Within r2SCAN+rVV10, Y2S3 in C2/m is found to have an electron effective mass for density of states calculations of 0.70 m0, a CB effective density of states at room temperature of 1.5e+19 per cm³, a splitting between the lowest and second-lowest conduction bands of 0.71 eV, a hole effective mass of 1.0 m0, a DOS effective mass m*_DOS (holes) of 1.3 m0 and a hole effective density of states (Nv) at room temperature of 3.5e+19 per cm³.
Br2 Cl4 Fr2 Po1 in I4/mmm was studied in r2SCAN+rVV10, where its electron effective mass for density of states calculations equals 1.6 m0, its CB effective density of states at room temperature equals 4.9e+19 per cm³, its splitting between the lowest and second-lowest conduction bands equals 0.75 eV, its hole effective mass equals 1.7 m0, its DOS effective mass m*_DOS (holes) equals 2.1 m0 and its hole effective density of states (Nv) at room temperature equals 7.7e+19 per cm³.
Within r2SCAN+rVV10, Br3 Cl1 Pa1 in Cmcm is found to have an electron effective mass for density of states calculations of 13 m0, a CB effective density of states at room temperature of 1.2e+21 per cm³, a gap to the next-higher conduction band in the same spin channel of 0.10 eV, a DOS effective mass m*_DOS (holes) of 31 m0, a hole effective density of states (Nv) at room temperature of 4.4e+21 per cm³ and a VB1–VB2 splitting in the spin channel of the VBM of 1.97 eV.
Al1 P1 Se4 in I222 was studied in r2SCAN+rVV10, where its electron effective mass for density of states calculations equals 0.75 m0, its CB effective density of states at room temperature equals 1.6e+19 per cm³, its splitting between the lowest and second-lowest conduction bands equals 1.64 eV, its hole effective mass equals 1.6 m0, its DOS effective mass m*_DOS (holes) equals 2.4 m0 and its hole effective density of states (Nv) at room temperature equals 9.1e+19 per cm³.